DFT results

| Crystal | Symmetry | System | Theory | Remark | Result |
|---|---|---|---|---|---|
| BaNiTe2O8 | R-3 | spins parallel | DFT-PBEsol | - | largest spin moment on one atom 1.473 μB |
| RuNi₃Pt₂ | P3m1 | - | PET-OMat-S (machine-learned potential) | - | bulk modulus 227 GPa |
| VWB₄ | Pmmm | under uniaxial strain of +2% in the [100] direction, other dimensions fixed | DFT-r2SCAN | - | density of states within about 0.2 eV of the Fermi level 0.423 states/eV per atom; energy relative to the unstrained cell 6.420 meV/atom; uniaxial stress, positive in tension 12.20 GPa |
| Pt₂NiAl₃ | Fmmm | - | DFT (LDA) | doubtful: it includes the strain energy of another functional's geometry | energy of formation -0.60 eV per atom |